First-principles data

According to PBEsol on HSE06 geometries, a Ga dangling bond (backed by two As and one O) with added Cl (charge 0; 0.1 Å into the In0.5Ga0.5As from the interface; nearest its centre are Cl at 1.1 Å, Ga at 1.1 Å and O at 2.6 Å) in a stack of Al$_2$O$_3$ on the cation-terminated (001) face of In$_{0.5}$Ga$_{0.5}$As (remark: atoms' shifts narrowly missed their lab check; one small model of the interface; the alloy is an ordered stand-in) has an initial-state As 3d binding energy shift due to the defect, for a single atom 4.3 Å from the defect centre of -0.04 eV, an initial-state O 1s binding energy shift due to the defect, for a single atom 4.4 Å from the defect centre of -0.04 eV, an initial-state In 3d binding energy shift due to the defect, for a single atom 4.5 Å from the defect centre of 0.08 eV, an initial-state Al 2p binding energy shift due to the defect, for a single atom 4.6 Å from the defect centre of -0.02 eV, an initial-state O 1s binding energy shift due to the defect, for a single atom 4.7 Å from the defect centre of 0.03 eV and an initial-state Ga 2p binding energy shift due to the defect, for a single atom 4.9 Å from the defect centre of 0.05 eV.